DFT results

Within DFT-LDA, a F dopant on an O site in Na2SO4-V (1 out of 16) (remark: doubtful: it includes the strain energy of another functional's geometry) is found to have an energy of substitution of 1.10 eV. Within DFT (PBEsol), lead hafnium zirconium oxide (Pb2HfZrO6) (P4/mmm) is found to have an isotropic shear modulus μ (Hill approximation) of 87.46 GPa, a polycrystalline Young's modulus (Hill) of 225.0 GPa, an elastic tensor component C11 of 286.5 GPa, an elastic tensor component C12 of 148.4 GPa, an elastic tensor component C13 of 92.23 GPa and an elastic tensor component C33 of 342.7 GPa.